CdBaNaSb [F-43m] by DFT (PBEsol) => compression modulus 28 GPa
Hf3Ti2O10 [R-3m] by PBEsol+DMFT => maximum long-time d-shell magnetic moment in the paramagnetic phase 0.000 μB, maximum instantaneous local moment of a d shell 1.139 μB
CrLi2I4 [C2/m] by SevenNet-l3i5 (machine-learned potential) => Debye temperature derived from elastic moduli 139.8 K
Sn2HfFeMn [I-4m2] by PET-OMat-S (machine-learned potential) => V/N 19 Å³/atom
Sn3TiS8 [P3m1] by rev-vdW-DF2 => formation energy per atom -0.7 eV per atom
HgCd2MgS4 [I-42m], [100] axis strained by +1.6%, remaining dimensions unchanged by revTPSS => average electron effective mass 0.16 m_0
HgZn4S3Se2 [I-4m2] by Stillinger-Weber (force field) => compression modulus 73 GPa
Ru2PtAgAl6 [Amm2] by HISS => V/N 14 Å³/atom